Simulation summary

Calculations on an O atom (neighbours In at 2.13 Å (which has 5 O), In at 2.16 Å (5 O), In at 2.29 Å (6 O), In at 2.49 Å (6 O); 3.67 Å from the defect) at an O vacancy holding one H (charge +1; as H on metal; the missing O was bonded to 3 In; nearest metals In at 2.1 Å, In at 2.2 Å, In at 2.9 Å, In at 3.7 Å and In at 3.7 Å) in amorphous In-Ga-Zn-O (In:Ga:Zn = 4:1:1) with r²SCAN (remark: not checked against measurements; a learned potential made the glass; without the cell's charged background, about 0.2 eV higher per unit of positive charge; with the core hole its sign may differ) yield an O 1s XPS binding energy shift (initial-state approximation) referenced to the mean of all O sites in the defect-free film of 0.31 eV and an O 1s binding energy shift without final-state effects, relative to the same atom in the absence of the defect of 0.56 eV. With r²SCAN, we obtain for an O atom (bonded to 4 In; 2.58 Å from the defect) at an O vacancy holding one H (charge +1; as H on metal; the missing O was bonded to 3 In and 1 Ga; nearest metals In at 2.2 Å, In at 2.2 Å, In at 2.2 Å, Ga at 2.3 Å and Ga at 4.0 Å) in amorphous indium gallium oxide with an atomic In:Ga ratio of 2:1 (remark: not checked against measurements; a learned potential made the glass; without the cell's charged background, about 0.2 eV higher per unit of positive charge; with the core hole its sign may differ) an O 1s XPS binding energy shift (initial-state approximation) referenced to the mean of all O sites in the defect-free film of -0.08 eV and an O 1s binding energy shift without final-state effects, relative to the same atom in the absence of the defect of 0.12 eV. With r²SCAN, we obtain for an O atom (of a hydroxyl; neighbours Zn at 1.93 Å (which has 4 O), Zn at 1.97 Å (4 O); H at 0.982 Å; 0.98 Å from the defect) at interstitial H (charge +1; as a hydroxyl; nearest metals Zn at 2.4 Å, Zn at 2.6 Å, Zn at 2.6 Å, Zn at 2.8 Å and Zn at 2.9 Å) in amorphous indium zinc oxide with an atomic In:Zn ratio of 1:5 (remark: not checked against measurements; a learned potential made the glass; includes a lasting rearrangement of the glass; without the cell's charged background, about 0.2 eV higher per unit of positive charge; with the core hole its sign may differ) an O 1s XPS binding energy shift (initial-state approximation) referenced to the mean of all O sites in the defect-free film of 0.01 eV and an O 1s binding energy shift without final-state effects, relative to the same atom in the absence of the defect of -0.11 eV. Calculations on an O atom (bonded to 2 Ga and 2 Zn; 3.61 Å from the defect) at interstitial H (charge +1; as a hydroxyl; nearest metals Ga at 2.4 Å, Zn at 2.6 Å, Zn at 2.6 Å, Ga at 2.6 Å and Zn at 2.7 Å) in amorphous gallium zinc oxide with an atomic Ga:Zn ratio of 1:1 with r²SCAN (remark: not checked against measurements; a learned potential made the glass; without the cell's charged background, about 0.2 eV higher per unit of positive charge; with the core hole its sign may differ) yield an O 1s XPS binding energy shift (initial-state approximation) referenced to the mean of all O sites in the defect-free film of 0.40 eV and an O 1s binding energy shift without final-state effects, relative to the same atom in the absence of the defect of 0.08 eV. With r²SCAN, we obtain for an O atom (bonded to 1 In and 2 Ga; 3.18 Å from the defect) at an O vacancy (charge +2; the missing O was bonded to 1 In and 2 Ga; nearest metals Ga at 1.8 Å, Ga at 2.3 Å, In at 2.5 Å, In at 3.1 Å and In at 3.4 Å) in amorphous indium gallium oxide with an atomic In:Ga ratio of 1:1 (remark: not checked against measurements; a learned potential made the glass; without the cell's charged background, about 0.2 eV higher per unit of positive charge; with the core hole its sign may differ) an O 1s XPS binding energy shift (initial-state approximation) referenced to the mean of all O sites in the defect-free film of 0.00 eV and an O 1s binding energy shift without final-state effects, relative to the same atom in the absence of the defect of 0.09 eV. Calculations on an O atom (bonded to 2 Ga and 2 Zn; to 2 Ga and 1 Zn without the defect; 3.23 Å from the defect) at an O vacancy holding one H (charge -1; as H on metal; the missing O was bonded to 1 Ga and 3 Zn; nearest metals Ga at 1.8 Å, Zn at 2.1 Å, Zn at 2.2 Å, Zn at 2.8 Å and Zn at 3.2 Å) in amorphous Ga-Zn oxide (Ga:Zn = 1:2) with r²SCAN (remark: not checked against measurements; a learned potential made the glass; metals trap two of the electrons, and in HSE06 such forms are almost never as stable as charge +1; without the cell's charged background, about 0.2 eV higher per unit of positive charge; with the core hole its sign may differ) yield an O 1s XPS binding energy shift (initial-state approximation) referenced to the mean of all O sites in the defect-free film of 0.67 eV and an O 1s binding energy shift without final-state effects, relative to the same atom in the absence of the defect of 0.69 eV. With r²SCAN, we obtain for an O atom (bonded to 1 In and 2 Ga; 2.86 Å from the defect) at an O vacancy with one H 2.5 Å away (charge -1; as H on metal; the missing O was bonded to 2 In, 1 Ga and 1 Zn; the metals nearest to the vacant site are In at 1.6 Å, Ga at 1.7 Å, Zn at 2.3 Å, In at 2.6 Å and In at 3.5 Å) in amorphous In-Ga-Zn-O (In:Ga:Zn = 2:3:1) (remark: not checked against measurements; a learned potential made the glass; metals trap two of the electrons, and in HSE06 such forms are almost never as stable as charge +1; without the cell's charged background, about 0.2 eV higher per unit of positive charge; with the core hole its sign may differ) an O 1s XPS binding energy shift (initial-state approximation) referenced to the mean of all O sites in the defect-free film of -0.20 eV and an O 1s binding energy shift without final-state effects, relative to the same atom in the absence of the defect of -0.16 eV. Calculations on an O atom (bonded to 1 In and 2 Ga; 3.01 Å from the defect) at an O vacancy holding two H (charge +2; as one H on metal and a hydroxyl; the missing O was bonded to 2 In and 1 Ga; nearest metals Ga at 1.9 Å, In at 2.7 Å, Ga at 3.0 Å, Ga at 3.2 Å and In at 3.4 Å) in amorphous In-Ga oxide (In:Ga = 1:2) with r²SCAN (remark: not checked against measurements; a learned potential made the glass; without the cell's charged background, about 0.2 eV higher per unit of positive charge; with the core hole its sign may differ) yield an O 1s XPS binding energy shift (initial-state approximation) referenced to the mean of all O sites in the defect-free film of 0.31 eV and an O 1s binding energy shift without final-state effects, relative to the same atom in the absence of the defect of -0.02 eV. Calculations on an O atom (bonded to 1 In, 2 Ga and 1 Zn; 2.83 Å from the defect) at an O vacancy holding two H (charge 0; as two H on metals; the missing O was bonded to 2 Ga and 1 Zn; nearest metals Ga at 1.8 Å, Ga at 1.9 Å, Zn at 2.5 Å, Ga at 2.6 Å and Zn at 3.2 Å) in amorphous In-Ga-Zn-O (In:Ga:Zn = 1:3:6) with r²SCAN (remark: not checked against measurements; a learned potential made the glass; with the core hole its sign may differ) yield an O 1s XPS binding energy shift (initial-state approximation) referenced to the mean of all O sites in the defect-free film of -0.11 eV and an O 1s binding energy shift without final-state effects, relative to the same atom in the absence of the defect of 0.08 eV. With r²SCAN, we obtain for an O atom (bonded to 2 In and 2 Zn; to 2 In and 1 Zn without the defect; 2.47 Å from the defect) at interstitial H (charge -1; as H on metal; nearest metals In at 1.9 Å, In at 2.0 Å, Zn at 2.5 Å, Zn at 2.8 Å and In at 3.0 Å) in amorphous In-Zn oxide (In:Zn = 2:1) (remark: not checked against measurements; a learned potential made the glass; usually not the lowest form at this charge; without the cell's charged background, about 0.2 eV higher per unit of positive charge; with the core hole its sign may differ) an O 1s XPS binding energy shift (initial-state approximation) referenced to the mean of all O sites in the defect-free film of -0.14 eV and an O 1s binding energy shift without final-state effects, relative to the same atom in the absence of the defect of -0.30 eV. Calculations on an O atom (bonded to 2 In and 1 Ga; to 3 In and 1 Ga without the defect; 2.89 Å from the defect) at interstitial H (charge +1; as a hydroxyl; nearest metals Ga at 2.4 Å, In at 2.5 Å, In at 2.8 Å, In at 2.9 Å and In at 3.0 Å) in amorphous In-Ga-Zn-O (In:Ga:Zn = 3:2:1) with r²SCAN (remark: not checked against measurements; a learned potential made the glass; without the cell's charged background, about 0.2 eV higher per unit of positive charge; with the core hole its sign may differ) yield an O 1s XPS binding energy shift (initial-state approximation) referenced to the mean of all O sites in the defect-free film of 0.14 eV and an O 1s binding energy shift without final-state effects, relative to the same atom in the absence of the defect of 0.12 eV. With r²SCAN, we obtain for an O atom (bonded to 2 In and 2 Zn; 3.72 Å from the defect) at an O vacancy with one H 2.0 Å away (charge -1; as H on metal; the missing O was bonded to 3 In and 1 Zn; the metals nearest to the vacant site are Zn at 1.5 Å, In at 2.0 Å, In at 2.3 Å, In at 2.8 Å and In at 3.0 Å) in amorphous In-Zn oxide (In:Zn = 1:1) (remark: not checked against measurements; a learned potential made the glass; it may ionize in a larger cell; metals trap two of the electrons, and in HSE06 such forms are almost never as stable as charge +1; without the cell's charged background, about 0.2 eV higher per unit of positive charge; with the core hole its sign may differ) an O 1s XPS binding energy shift (initial-state approximation) referenced to the mean of all O sites in the defect-free film of 0.21 eV and an O 1s binding energy shift without final-state effects, relative to the same atom in the absence of the defect of -0.13 eV. Calculations on an O atom (bonded to 3 In and 1 Ga; 2.92 Å from the defect) at two interstitial H from a split H2 (charge 0; as one H on metal and a hydroxyl; the metals nearest to either H are In at 1.7 Å, Zn at 2.5 Å, Ga at 2.6 Å, In at 2.6 Å and Ga at 3.0 Å) in amorphous In-Ga-Zn-O (In:Ga:Zn = 2:1:1) with r²SCAN (remark: not checked against measurements; a learned potential made the glass; the structure isn't a minimum in HSE06; with the core hole its sign may differ) yield an O 1s XPS binding energy shift (initial-state approximation) referenced to the mean of all O sites in the defect-free film of 0.00 eV and an O 1s binding energy shift without final-state effects, relative to the same atom in the absence of the defect of -0.22 eV. With r²SCAN, we obtain for an O atom (bonded to 1 In and 3 Zn; 3.04 Å from the defect) at an O vacancy (charge +2; the missing O was bonded to 1 In and 3 Zn; nearest metals Zn at 1.6 Å, Zn at 2.2 Å, Zn at 2.2 Å, In at 3.2 Å and In at 3.3 Å) in amorphous indium zinc oxide with an atomic In:Zn ratio of 1:2 (remark: not checked against measurements; a learned potential made the glass; includes a lasting rearrangement of the glass; without the cell's charged background, about 0.2 eV higher per unit of positive charge; with the core hole its sign may differ) an O 1s XPS binding energy shift (initial-state approximation) referenced to the mean of all O sites in the defect-free film of 0.29 eV and an O 1s binding energy shift without final-state effects, relative to the same atom in the absence of the defect of -0.18 eV. Calculations on an O atom (of a hydroxyl; neighbours In at 2.20 Å (which has 5 O), In at 2.22 Å (5 O), In at 2.40 Å (6 O); H at 1.003 Å; 1.0 Å from the defect) at interstitial H (charge +1; as a hydroxyl; nearest metals In at 2.6 Å, Ga at 2.7 Å, In at 2.7 Å, In at 2.8 Å and In at 2.8 Å) in amorphous In-Ga-Zn oxide (In:Ga:Zn = 3:1:1) with r²SCAN (remark: not checked against measurements; a learned potential made the glass; without the cell's charged background, about 0.2 eV higher per unit of positive charge; with the core hole its sign may differ) yield an O 1s XPS binding energy shift (initial-state approximation) referenced to the mean of all O sites in the defect-free film of 0.57 eV and an O 1s binding energy shift without final-state effects, relative to the same atom in the absence of the defect of 0.81 eV. With r²SCAN, we obtain for an O atom (bonded to 2 Ga and 1 Zn; 3.93 Å from the defect) at interstitial H (charge +1; as a hydroxyl; nearest metals Ga at 2.5 Å, Ga at 2.6 Å, Ga at 2.6 Å, Ga at 2.7 Å and Ga at 3.3 Å) in amorphous gallium zinc oxide with an atomic Ga:Zn ratio of 5:1 (remark: not checked against measurements; a learned potential made the glass; includes a lasting rearrangement of the glass; without the cell's charged background, about 0.2 eV higher per unit of positive charge; with the core hole its sign may differ) an O 1s XPS binding energy shift (initial-state approximation) referenced to the mean of all O sites in the defect-free film of 0.15 eV and an O 1s binding energy shift without final-state effects, relative to the same atom in the absence of the defect of -0.14 eV. With r²SCAN, we obtain for an O atom (neighbours Zn at 1.90 Å (which has 4 O), Zn at 2.04 Å (4 O), In at 2.14 Å (5 O), In at 2.39 Å (6 O)) in amorphous In-Ga-Zn-O (In:Ga:Zn = 1:1:2) (quenched sample no. 8, free of defects) (remark: not checked against measurements; a learned potential made the glass) an O 1s XPS binding energy shift (initial-state approximation) referenced to the mean of all O sites in the defect-free film of 0.05 eV. Calculations on an O atom (neighbours Ga at 1.85 Å (which has 4 O), Ga at 1.92 Å (4 O), Ga at 2.06 Å (4 O); 2.32 Å from the defect) at an O vacancy holding one H (charge +1; as H on metal; the missing O was bonded to 3 Ga and 1 Zn; nearest metals Ga at 1.8 Å, Ga at 2.0 Å, Ga at 2.4 Å, Zn at 2.6 Å and Ga at 3.6 Å) in amorphous In-Ga-Zn oxide (In:Ga:Zn = 1:4:1) with r²SCAN (remark: not checked against measurements; a learned potential made the glass; without the cell's charged background, about 0.2 eV higher per unit of positive charge; with the core hole its sign may differ) yield an O 1s XPS binding energy shift (initial-state approximation) referenced to the mean of all O sites in the defect-free film of 0.70 eV and an O 1s binding energy shift without final-state effects, relative to the same atom in the absence of the defect of 0.84 eV. Calculations on an O atom (bonded to 4 Zn; 3.74 Å from the defect) (the lower in shift of 2 such) at an O vacancy (charge 0; the missing O was bonded to 4 Zn; nearest metals Zn at 1.5 Å, Zn at 1.5 Å, Zn at 1.9 Å, Zn at 2.4 Å and Zn at 3.4 Å) in amorphous gallium zinc oxide with an atomic Ga:Zn ratio of 1:5 with r²SCAN (remark: not checked against measurements; a learned potential made the glass; with the core hole its sign may differ) yield an O 1s XPS binding energy shift (initial-state approximation) referenced to the mean of all O sites in the defect-free film of -0.04 eV and an O 1s binding energy shift without final-state effects, relative to the same atom in the absence of the defect of -0.05 eV. With r²SCAN, we obtain for an O atom (bonded to 2 In and 1 Ga; 3.28 Å from the defect) at an O vacancy with one H 2.9 Å away (charge -1; as H on metal; the missing O was bonded to 3 In; the metals nearest to the vacant site are In at 1.9 Å, In at 1.9 Å, In at 2.0 Å, Zn at 2.9 Å and Ga at 3.5 Å) in a-InGaZnO₄ obtained at a quenching rate of 3 K ps⁻¹ (remark: not checked against measurements; a learned potential made the glass; metals trap two of the electrons, and in HSE06 such forms are almost never as stable as charge +1; includes a lasting rearrangement of the glass; without the cell's charged background, about 0.2 eV higher per unit of positive charge; with the core hole its sign may differ) an O 1s XPS binding energy shift (initial-state approximation) referenced to the mean of all O sites in the defect-free film of -0.15 eV and an O 1s binding energy shift without final-state effects, relative to the same atom in the absence of the defect of -0.05 eV. With r²SCAN, we obtain for an O atom (bonded to 1 In and 2 Ga; 2.80 Å from the defect) at an O vacancy with one H 2.2 Å away (charge -1; as H on metal; the missing O was bonded to 2 In and 1 Zn; the metals nearest to the vacant site are Zn at 1.7 Å, In at 2.0 Å, In at 2.4 Å, Zn at 2.9 Å and Ga at 3.5 Å) in amorphous In-Ga-Zn-O (In:Ga:Zn = 2:1:2) (remark: not checked against measurements; a learned potential made the glass; metals trap two of the electrons, and in HSE06 such forms are almost never as stable as charge +1; without the cell's charged background, about 0.2 eV higher per unit of positive charge; with the core hole its sign may differ) an O 1s XPS binding energy shift (initial-state approximation) referenced to the mean of all O sites in the defect-free film of 0.37 eV and an O 1s binding energy shift without final-state effects, relative to the same atom in the absence of the defect of 0.08 eV. Calculations on an O atom (bonded to 4 In; 3.70 Å from the defect) at interstitial H (charge -1; as a hydroxyl; nearest metals In at 2.7 Å, Zn at 2.7 Å, Ga at 2.8 Å, Zn at 2.8 Å and Zn at 3.3 Å) in amorphous In-Ga-Zn-O (In:Ga:Zn = 5:1:6) with r²SCAN (remark: not checked against measurements; a learned potential made the glass; it may ionize in a larger cell; metals trap two of the electrons, and in HSE06 such forms are almost never as stable as charge +1; without the cell's charged background, about 0.2 eV higher per unit of positive charge; with the core hole its sign may differ) yield an O 1s XPS binding energy shift (initial-state approximation) referenced to the mean of all O sites in the defect-free film of 0.39 eV and an O 1s binding energy shift without final-state effects, relative to the same atom in the absence of the defect of 0.23 eV. With r²SCAN, we obtain for an O atom (bonded to 3 In; 3.06 Å from the defect) at an O vacancy holding one H (charge +1; as H on metal; the missing O was bonded to 3 In and 1 Zn; nearest metals In at 2.1 Å, In at 2.2 Å, In at 2.6 Å, Zn at 3.3 Å and In at 3.4 Å) in amorphous indium zinc oxide with an atomic In:Zn ratio of 5:1 (remark: not checked against measurements; a learned potential made the glass; without the cell's charged background, about 0.2 eV higher per unit of positive charge; with the core hole its sign may differ) an O 1s XPS binding energy shift (initial-state approximation) referenced to the mean of all O sites in the defect-free film of 0.38 eV and an O 1s binding energy shift without final-state effects, relative to the same atom in the absence of the defect of 0.10 eV. Calculations on an O atom (bonded to 3 In and 1 Zn; 2.89 Å from the defect) at an O vacancy with one H 4.4 Å away (charge -1; as H on metal; the missing O was bonded to 3 In; the metals nearest to the vacant site are In at 1.5 Å, In at 2.2 Å, Ga at 2.5 Å, In at 2.7 Å and In at 3.5 Å) in amorphous In-Ga-Zn-O (In:Ga:Zn = 3:1:2) with r²SCAN (remark: not checked against measurements; a learned potential made the glass; it may ionize in a larger cell; metals trap two of the electrons, and in HSE06 such forms are almost never as stable as charge +1; includes a lasting rearrangement of the glass; without the cell's charged background, about 0.2 eV higher per unit of positive charge; with the core hole its sign may differ) yield an O 1s XPS binding energy shift (initial-state approximation) referenced to the mean of all O sites in the defect-free film of 0.05 eV and an O 1s binding energy shift without final-state effects, relative to the same atom in the absence of the defect of 0.14 eV.